Computed values

Task: estimate the DFT-r2SCAN result for a (011)-oriented NbW9 surface [#10].
Answer: surface energy γ 3.72 J/m^2

Q: What does DFT-r2SCAN give for a (10-10)-oriented YMgIr surface [#189]?
A: The surface energy γ is 1.31 J/m^2.